First-principles data

Calculations on a Σ13(320) CSL boundary in Mo with solute C placed interstitially at site no. 1 with r2SCAN (CP2K, on a learned potential's structure, transmission mesh ang: 130) yield a specific grain boundary resistance of 0.695 fΩ m².

With HSE06 (our DFT code, on a learned potential's structure, mesh ang: 21), we obtain for a Σ3(112) boundary in rhodium decorated with interstitial S in void 1 and interstitial Cl in void 3 a segregation energy per defect of -1.12 eV and a grain boundary excess energy of -0.99 J m⁻².

With BEEF-vdW (VASP), we obtain for O/Rh(1 ML)/Ir(111) (10 L O2 dosed at 450 K) a differential E_ads(O) at final coverage of -1.34 eV and an average O adsorption energy of -1.59 eV.

With LDA (CP2K, on a learned potential's structure, grid ry: 600, mesh ang: 28, transmission mesh ang: 130), we obtain for the Cu Σ5(210) GB with S inserted into cavity 1 a specific grain boundary resistance of 0.75 fΩ m².